Computed values

InLi2RbBrCl5 (P1)
functional: DFT-LDA
remark: doubtful: it includes the strain energy of another functional's geometry
E_mix (ref. RbLi2InCl6 and RbLi2InBr6, both R-3): 0.141 meV per atom